First-principles data

bare Mo(110) surface, surface Mo atom (bonded to 10 Mo, and to O and C of the adsorbate; level with the adsorbate-free surface's top heavy atom; one of 4 alike) beside intact adsorbed dicobalt hexacarbonyl tert-butylacetylene, adsorbate coverage of 0.65 per nm² by r2SCAN ΔSCF on r2SCAN+rVV10 geometries (remark: its lab check passed, but had no case like this; partly dissociated, with a bond stretched by over 18%) => EB(Mo 3d5/2) (EF = 0, calibrated to one experimental line) 227.84 eV, ΔBE(Mo 3d5/2) vs. the substrate peak -0.06 eV, Mo 3d5/2 BE shift from the substrate line (initial-state part only) 0.06 eV, Mo 3d5/2 XPS shift due to final-state effects, measured from the substrate's own peak -0.12 eV